TiSi2 (titanium disilicide) in Fddd, interstitial iodine (I_i) diffusion, I2 gas at 1 bar, dilute solution assumed and compound formation excluded, fastest-direction component, along [001] with a the short axis and c the long axis, host Si pushed off its site and replaced by I in the equilibrium geometry | PBEsol + harmonic transition-state theory on rescaled r²SCAN geometries and vibrations (remark: not checked against measurements; the small cell strains the interstitial, raising its energy; the small cell strains the saddle, raising its energy; one saddle of the network is mostly a move of host atoms, with an assumed prefactor; one hop wasn't confirmed by a DFT saddle, so a barrier may be higher) | log10 permeability in atoms/(m·s) at 100 °C -83.1 | log10 permeability in atoms/(m·s) at 400 °C -38.3 | log10 permeability in atoms/(m·s) at 800 °C -17.5
Mo3Si (trimolybdenum silicide) in Pm-3n, interstitial nitrogen (N_i) diffusion, in 1 bar NH3 + 1 bar H2, dilute limit assumed, compound phases excluded | RPBE + harmonic transition-state theory on rescaled r²SCAN geometries and vibrations (remark: not checked against measurements) | log10 permeability in atoms/(m·s) at 100 °C -26.8 | log10 permeability in atoms/(m·s) at 400 °C -4.2 | log10 permeability in atoms/(m·s) at 800 °C 6.5
MoN in Pnma, S migration by the interstitial mechanism, at rest S takes a site of N and pushes that atom out, in the fastest direction, along [010], under 1 bar of S2, as if the solution stayed dilute and no compound formed | RPBE + harmonic transition-state theory on rescaled r²SCAN geometries and vibrations (remark: not checked against measurements; the defect's cell may have distorted, which slightly raises its energy; the small cell strains the interstitial, raising its energy; the barrier along one axis is at rougher settings; a lower path may have been missed) | log10 permeability in atoms/(m·s) at 100 °C -91.0 | log10 permeability in atoms/(m·s) at 400 °C -42.9 | log10 permeability in atoms/(m·s) at 800 °C -20.6
RuTi in Pm-3m, interstitial nitrogen (N_i) diffusion, in 1 bar NH3 + 1 bar H2, dilute limit assumed, compound phases excluded | PBEsol + harmonic transition-state theory on rescaled r²SCAN geometries and vibrations (remark: not checked against measurements) | log10 permeability in atoms/(m·s) at 100 °C -9.1 | log10 permeability in atoms/(m·s) at 400 °C 5.6
Re (rhenium) in P6_3/mmc, interstitial nitrogen (N_i) diffusion, along [001], the fastest diffusion direction, p(NH3) = p(H2) = 1 bar, assuming a dilute solution and no compound formation | PBEsol + harmonic transition-state theory on rescaled r²SCAN geometries and vibrations (remark: the same calculation in r2SCAN missed its lab check on diffusivities) | log10 permeability in atoms/(m·s) at 100 °C -15.4 | log10 permeability in atoms/(m·s) at 400 °C 2.4 | log10 permeability in atoms/(m·s) at 800 °C 10.9
NiAl (nickel monoaluminide) in Pm-3m, interstitial helium (He_i) diffusion, p(He) = 1 bar, dilute-solution approximation, compound formation neglected | RPBE + harmonic transition-state theory on rescaled r²SCAN geometries and vibrations (remark: not checked against measurements; rough, as the barrier is comparable to kT) | log10 permeability in atoms/(m·s) at 100 °C -49.4 | log10 permeability in atoms/(m·s) at 400 °C -19.9 | log10 permeability in atoms/(m·s) at 800 °C -6.2
Mo3Al in Pm-3n, interstitial phosphorus (P_i) diffusion, p(P2) = 1 bar, dilute-solution approximation, compound formation neglected | r²SCAN+rVV10 + harmonic transition-state theory on rescaled r²SCAN geometries and vibrations (remark: not checked against measurements) | log10 permeability in atoms/(m·s) at 100 °C -30.0 | log10 permeability in atoms/(m·s) at 400 °C -8.8 | log10 permeability in atoms/(m·s) at 800 °C 1.1
TiAl3 (titanium trialuminide) in I4/mmm, interstitial bromine (Br_i) diffusion, ground state Br_Al with the Al atom pushed out, fast direction lying in (001), p(Br2) = 1 bar, infinite dilution, compound formation suppressed | PBEsol + harmonic transition-state theory on rescaled r²SCAN geometries and vibrations (remark: not checked against measurements; one saddle of the network is mostly a move of host atoms, with an assumed prefactor) | log10 permeability in atoms/(m·s) at 100 °C -53.0 | log10 permeability in atoms/(m·s) at 400 °C -21.8 | log10 permeability in atoms/(m·s) at 800 °C -7.2
TaN (tantalum nitride) in P-62m, interstitial sulfur (S_i) diffusion, parallel to [001], the direction of highest diffusivity, in S2 gas at 1 bar, treated as a dilute solid solution with no compound phases, at equilibrium S replaces one N and pushes it off its site | RPBE + harmonic transition-state theory on rescaled r²SCAN geometries and vibrations (remark: not checked against measurements; the small cell strains the interstitial, raising its energy; the small cell strains the saddle, raising its energy; one saddle of the network is mostly a move of host atoms, with an assumed prefactor; a lower path may have been missed) | log10 permeability in atoms/(m·s) at 100 °C -94.1 | log10 permeability in atoms/(m·s) at 400 °C -44.7 | log10 permeability in atoms/(m·s) at 800 °C -21.8
IrSi in Pnma, P migration by the interstitial mechanism, at rest P takes a site of Si and pushes that atom out, in the fastest direction, along [010], under 1 bar of P2, as if the solution stayed dilute and no compound formed | r²SCAN + harmonic transition-state theory (remark: not checked against measurements; the lowest interstitial has a host atom off its site, which may take a high barrier to reach; in the undisturbed crystal it would dissolve less, bind to vacancies more strongly and perhaps move faster; one saddle of the network is mostly a move of host atoms, with an assumed prefactor; one hop wasn't confirmed by a DFT saddle, so a barrier may be higher) | log10 permeability in atoms/(m·s) at 100 °C -14.7 | log10 permeability in atoms/(m·s) at 400 °C -0.4 | log10 permeability in atoms/(m·s) at 800 °C 6.2
ZrSi2 (zirconium disilicide) in Cmcm, interstitial chlorine (Cl_i) diffusion, parallel to [100], the direction of highest diffusivity, in Cl2 gas at 1 bar, treated as a dilute solid solution with no compound phases, at equilibrium Cl replaces one Si and pushes it off its site | r²SCAN+rVV10 + harmonic transition-state theory on rescaled r²SCAN geometries and vibrations (remark: not checked against measurements; one saddle of the network is mostly a move of host atoms, with an assumed prefactor; reaching this path from the most stable site may cost more) | log10 permeability in atoms/(m·s) at 100 °C -48.9 | log10 permeability in atoms/(m·s) at 400 °C -19.3 | log10 permeability in atoms/(m·s) at 800 °C -5.5
Ta in P42/mnm, H migration by the interstitial mechanism, no tunneling, in the fastest direction, nearly isotropic, under 1 bar of H2, as if the solution stayed dilute and no compound formed | PBEsol + harmonic transition-state theory on rescaled r²SCAN geometries and vibrations (remark: the same calculation in r2SCAN missed its lab check on activation energies; beyond the dilute limit, so only a formal value) | log10 permeability in atoms/(m·s) at 100 °C 21.3 | log10 permeability in atoms/(m·s) at 400 °C 20.2 | log10 permeability in atoms/(m·s) at 800 °C 19.6
Ta5N6 in P6_3/mcm, interstitial fluorine (F_i) diffusion, along [001], where transport is fastest, 1 bar F2 atmosphere, treated as an ideal dilute solution without compound formation | r²SCAN + harmonic transition-state theory (remark: not checked against measurements; the real crystal is probably full of vacancies, unlike this ideal one; one saddle of the network is mostly a move of host atoms, with an assumed prefactor) | log10 permeability in atoms/(m·s) at 400 °C 1.2 | log10 permeability in atoms/(m·s) at 800 °C 7.3
Hf (hafnium) in P6_3/mmc, interstitial fluorine (F_i) diffusion, approximately isotropic, value for the fastest direction, F2 gas at 1 bar, hypothetical dilute solid solution with no compound phases | PBEsol + harmonic transition-state theory on rescaled r²SCAN geometries and vibrations (remark: not checked against measurements; beyond the dilute limit, so only a formal value) | log10 permeability in atoms/(m·s) at 100 °C 45.7 | log10 permeability in atoms/(m·s) at 400 °C 33.4 | log10 permeability in atoms/(m·s) at 800 °C 27.8
W2C in P-31m, O migration by the interstitial mechanism, in the fastest direction, within the (001) plane, under 1 bar each of H2O and H2, as if the solution stayed dilute and no compound formed | RPBE + harmonic transition-state theory on rescaled r²SCAN geometries and vibrations (remark: not checked against measurements) | log10 permeability in atoms/(m·s) at 100 °C -24.1 | log10 permeability in atoms/(m·s) at 400 °C -4.6 | log10 permeability in atoms/(m·s) at 800 °C 4.6